Simulation summary

| Compound | Symmetry | Case | Theory | Remark | Result |
|---|---|---|---|---|---|
| YInScAlO6 | R3 | - | r2SCAN | - | unit cell dimension a 5.346 Å; unit-cell edge length c 13.86 Å |
| VHfO$_4$ | Pmc2$_1$ | - | PBEsol | doubtful | ΔE$_f$ -2.9 eV/atom |
| GaAl$_5$P$_6$ | P31m | - | PET-OMat-S (machine-learned potential) | - | ΔE$_f$ -0.6 eV/atom |
| orthorhombic InS | - | (001) facet, thickness t = 5.9 Å | PBE | - | valence band maximum below the vacuum level 5.5 eV |
| ordered In$_{0.6}$Ga$_{0.4}$Sb$_{0.4}$As$_{0.6}$ | Cm | - | PBE | - | unit cell dimension a 7.598 Å; cell parameter along the b axis 4.387 Å; unit-cell edge length c 18.12 Å |
| Y$_2$Ca$_2$CAs$_2$ | P-6m2 | (11-20) facet, thickness t = 4.2 Å | LDA | - | electron affinity 3.0 eV |
| PtBaSi$_3$ | I4mm | (100) facet, thickness t = 8.8 Å | r2SCAN | doubtful: it includes the strain energy of another functional's geometry | surface formation energy 0.8 J m⁻² |
| PbSnI6 | R3 | sheet, 1 layer | rev-vdW-DF2 | - | electron affinity 5.6 eV |